DFT results

Task: estimate the harmonic transition-state theory on RPBE//rev-vdW-DF2 result for the reaction BH3* → BH2* + H* on Mo(110) precovered with 8.0 O per nm² (1.12 nm² cell) (remark: any barrier to entering the layer is left out).
Answer: log10 of the reactive sticking coefficient at 300 °C, neglecting site blocking by the layer 0.0

Task: estimate the harmonic transition-state theory on rev-vdW-DF2 result for the reaction Ru(acac)2(CO)2* → Ru(CH3C(O)CHC(CH2)O)(acac)(CO)2* + H* on Ru(0001) precovered with 1.9 acac per nm² (1.59 nm² cell, acac: acetylacetonate) (remark: this method missed its lab check on clean surfaces' barriers; any barrier to entering the layer is left out; may be too fast, as any rise to the separated fragments isn't counted).
Answer: log10 of the reactive sticking coefficient at 300 °C, neglecting site blocking by the layer 0.0